Simulation summary

We ran PBE, averaged at 300 K on KCu3S2 (C2/m) and found that its average effective mass of holes is 0.837 m0.

We ran GGA-PBEsol on Th3HgC (Pm-3m) (wavelength: 450, thickness: 10) and found that its minimum principal-axis plasma energy ħω_p,min is 4.74 eV, its reflectance at 450 nm is 64 %, its localized surface plasmon resonance quality factor −ε<sub>1</sub>/ε<sub>2</sub> at 450 nm is 0.79, its L* is 85, its colour coordinate a* is -1 and its CIELAB yellow-blue coordinate b* is 2.

When TlHS (Pnma) is calculated with vdW-DF-cx, the volume is 20.4 Å3/atom.

We ran r2SCAN, of the electrons alone on CdSO4 (cadmium(II) sulfate) (No. 63) and found that its birefringence magnitude is 0.015 and its refractive index n is 1.677.

We ran r2SCAN+rVV10 on Rb<sub>2</sub>NiCl<sub>6</sub> (I4/mmm) and found that its maximum local magnetic moment is 0.91 Bohr magnetons and its magnetisation μ<sub>0M</sub> is 0.10 T.

We ran r2SCAN+rVV10 on Li<sub>2</sub>Si<sub>5</sub>O<sub>11</sub> (C2) and found that its minimum optical phonon frequency at q = 0 is 67 cm^-1 and its highest zone-centre vibrational frequency including the LO shift is 1258 cm^-1.

We ran r²SCAN on CsMgBr3 (cesium magnesium tribromide) (No. 221) and found that its volume is 31.3 Å3/atom.

We ran r2SCAN+rVV10 on K<sub>3</sub>Ba<sub>3</sub>AsP<sub>2</sub> (P-62m) and found that its enthalpy of formation is -0.88 eV atom⁻¹.

We ran r²SCAN on Na2SnS3 (C2/c) and found that its ε<sub>∞</sub> is 5.28, its minimum optical phonon frequency at q = 0 is 49 cm^-1 and its highest zone-centre vibrational frequency including the LO shift is 332 cm^-1.

We ran linear response in PBEsol on GeP<sub>3</sub> (R-3m) and found that its λ<sub>ep</sub> is 0.40.

When LaTh4Ni4 (Immm) is calculated with r²SCAN, the volume is 23.5 Å3/atom.

When Mo3SiTe3 (P63/m) (element: Te) is calculated with a learned potential, harmonic, on a structure that the potential relaxed and DFT didn't, the frequency of the softest zone-centre optic mode with a machine-learning interatomic potential (negative when imaginary) is 63 cm^-1, the ω<sub>max</sub>(Γ) (MLIP, no LO-TO splitting) is 391 cm^-1, the MLIP-predicted frequency of the softest cell-doubling mode (negative for an unstable mode) is 34 cm^-1, the most negative phonon frequency (MLIP, 0 if no imaginary modes) is 0 cm^-1, the phonon ω<sub>max</sub> (MLIP) is 404 cm^-1 and the first moment of the normalised phonon DOS from a machine-learned potential is 183 cm^-1.

We ran the Bethe-Salpeter equation (on r2SCAN's bands) on Ti2O3(OH)2·2H2O (Pmn21) and found that its E<sub>b</sub>^BSE (lowest singlet exciton) is 1.041 eV, its first bright exciton energy above S<sub>1</sub> is 91 meV, its offset above S<sub>1</sub> of the lowest singlet exciton that is not optically dark is 1 meV and its exciton singlet–triplet splitting is 155.4 meV.

When Zr<sub>4</sub>C<sub>3</sub>S (R-3m) is calculated with GGA-PBEsol, the net magnetization is 0.00 μB/atom.

When SrGaSn (P3m1) is calculated with PBEsol with the coupling to phonons, the linear specific heat coefficient is 5.80 mJ/(mol K²).

We ran LDA on Ba<sub>2</sub>Pt<sub>2</sub>I (P6<sub>3</sub>/mmc) and found that its volumetric mass density is 8.41 g cm⁻³ and its DOS at E<sub>F</sub> is 0.94 per eV per atom.

When Ba2CdWO6 (R-3) is calculated with HSE06, the theoretical minimum direct band gap is 4.85 eV, the volumetric mass density is 7.61 g cm⁻³ and the formation energy ΔE<sub>cp</sub> relative to the most competing phases is -29 meV/atom.

We ran HSE06 on Pb2GeCl6 (P212121) and found that its theoretical energy band gap is 4.45 eV.

We ran r2SCAN, from the Fermi surface on Rh<sub>4</sub>Ge<sub>3</sub>Te<sub>5</sub> (R3) and found that its ⟨ħω_p⟩ is 0.98 eV.

We ran HSE06 on CsAgCl<sub>2</sub> (P4/nmm) and found that its theoretical minimum direct band gap is 4.04 eV.

When NaNH<sub>2</sub> (Cmcm) is calculated with r2SCAN+D3, the net magnetization is 0.00 μB/atom.

As measured, ZnO (P63mc) has a saturation moment per atom of 0.0045 μB (298 K, defect-induced, 480 nm sputtered oxygen-tuned film; thicker films diamagnetic, SQUID magnetometry). We ran HSE06 on rock-salt ZnO and found that its net magnetization is 0.00 μB/atom.

We ran r2SCAN, for the best-conducting or the mean polarisation on LiMgIn<sub>5</sub> (P4/mmm) and found that its energy ħω_pl of the lowest plasma resonance (highest-conductivity or mean polarisation) is 11.43 eV.

When orthorhombic WP is calculated with GGA-PBEsol, the electrical resistivity anisotropy ratio (max/min) is 2.29, the ρ<sub>el</sub>-ph (T = 300 K, lowest-resistivity direction) is 25.33 μΩ·cm and the line resistivity at 8 nm linewidth and 300 K (square cross-section) is 37.1 μΩ·cm.

We ran HSE06 on RbSbO2 (C2/c) and found that its theoretical energy band gap is 3.22 eV.

When ThRe2SiC (Cmcm) is calculated with r2SCAN, from the optical spectrum, the plasma frequency ω<sub>p</sub> of the free electrons is 3.05 eV.

When Cr<sub>2</sub>IrB<sub>2</sub> (P4/mbm) is calculated with GGA-PBEsol, the maximum local magnetic moment is 1.14 Bohr magnetons, the magnetisation μ<sub>0M</sub> is 0.00 T, the magnitude of the spin polarisation P at the Fermi energy is 0.0 % and the lowest energy among non-FM spin configurations, referenced to FM is -37 meV per magnetic atom.

When LiBiI<sub>4</sub> (P2/c) is calculated with r2SCAN+rVV10, the electron effective mass m* is 0.70 m0.

We ran HSE06 on MgHF (Cmmm) and found that its net magnetization is 0.00 μB/atom.

We ran GGA-PBEsol on NbRh3 (Pm-3m) and found that its line resistivity at 8 nm linewidth and 300 K (square cross-section) is 19.3 μΩ·cm.

We ran B3LYP on TcRu<sub>2</sub>B<sub>5</sub> (P-6m2) and found that its volumetric mass density is 7.89 g cm⁻³.

We ran r²SCAN on ZrTi(CN<sub>2</sub>)N<sub>2</sub> (P3m1) and found that its ε<sub>∞</sub> is 7.59.